Simulation summary

| formula | case | functional | remark | result |
|---|---|---|---|---|
| α-cristobalite SiO2(101) with 4.9 single silanols per nm² | reaction O-Hf(OiPr)3* → O-HfH(OiPr)2* + Me2C=O (β-hydride elimination; following O-H* + Hf(OiPr)4 → O-Hf(OiPr)3* + iPrOH; the grafted Hf is bonded to one O and one OH of the surface), 1.63 nm² cell | r2SCAN+rVV10 | not checked against measurements | activation barrier 1.67 eV; reverse barrier (from the adsorbed products) 0.01 eV; overall barrier (largest rise from any state to a later one, desorption included) 2.77 eV |
| otherwise clean germanium (001)-(2×1) surface | reaction SnH2* → Sn* + H2(g) (elimination from an adsorbed fragment; the group's H leaves with one of its own H atoms) bridging the two atoms of one dimer (Ge and Ge), 2.56 nm² slab cell | RPBE//r2SCAN+rVV10 | not checked against measurements; the surface rearranged as it relaxed | activation barrier (from the start of the path) 0.75 eV; reverse barrier (from the adsorbed products) 0.89 eV |
| (NH<sub>2</sub> + H)/AlN(10-10) at a coverage of one NH<sub>2</sub> on each surface Al and one H on each surface N | reaction N-H* + ZrCl4 → N-ZrCl3* + HCl (first ligand exchange), periodic cell with a 0.93 nm² cross section | HSE06-D3(BJ)//r2SCAN+rVV10 | r2SCAN+rVV10 missed its lab check on barriers; other bonds change too | activation barrier (largest rise from a minimum to a saddle) 0.52 eV; transition-state energy (relative to the separated reactants) -1.84 eV; reverse barrier (from the adsorbed products) 0.73 eV; overall barrier (largest rise from any state to a later one, desorption included) 1.74 eV |
| slab of Si(110) whose top-layer atoms are each capped with one H | etch step (*Si)(*SiH)2SiH + I(g) → (*Si)(*SiH)2Si• + HI(g) (I• taking H), periodic slab with a lateral area of 1.25 nm² | RPBE//r2SCAN+rVV10 | r2SCAN+rVV10 missed its lab check on barriers; a barrierless path may exist; no saddle was found; semilocal DFT tends to lower or remove radicals' barriers | activation barrier (from the adsorbed state) 0.23 eV |